We ran GGA-PBEsol on Ru substituting for Al at the Σ5 (210)[001] symmetric tilt grain boundary in RuAl with the CsCl structure (one antisite per 1.19 nm² of boundary area) (remark: not checked against measurements) and found that its ΔE_seg for the lowest-energy segregation site, bulk RuAl substitutional reference (negative = attractive) is -0.83 eV.